With r²SCAN+U, we obtain for VPdO₃ (space group P-1) a bulk modulus of 154 GPa.